Nb2Pd4InGa (Pmmm, no. 47), Li-for-Pd substitution (LiPd), sublattice concentration 1/16 / r2SCAN+SOC / DOS near EF (about ±0.4 eV): 0.609 states/eV per atom
OsO2Cl2 (I4/mmm, no. 139), two-dimensional crystal, 3-layer stack / HISS (remark: doubtful) / largest single-site spin moment (m_max): 0.534 μ_B
SrCaSi(110) (F-43m, no. 216), 10.4 Å thin film / vdW-DF-C09 (remark: doubtful: it includes the strain energy of another functional's geometry) / specific surface energy: 0.9 J/m2
Ba6CaMg(100) (I4/mmm, no. 139), 6.4 Å thin film / GGA-PBEsol / work function Φ: 2.4 eV
LaCu2P2 (P4/nmm), (100) surface, 4.2 Å film / HSE (remark: doubtful: it includes the strain energy of another functional's geometry) / specific surface energy: 0.9 J/m2
ZrNb2VN4 (Imm2) / r2SCAN+SOC (remark: doubtful: it includes the strain energy of another functional's geometry) / formation energy from the elements: -1.4 eV/atom
Zr5Se4(001) (I4/m, no. 87), 7.2 Å thin film / r²SCAN / DOS near EF (about ±0.2 eV): 0.726 states/eV per atom
PbGe2Br6 (R-3m, no. 166), neutral interstitial Li (Li(i)), simulation box of 36 atoms / r2SCAN+rVV10 (remark: doubtful: the cells may differ in a second way, such as a distortion that only some of them made, so their differences needn't come from the stated change) / largest host-atom relaxation distance: 0.194 Å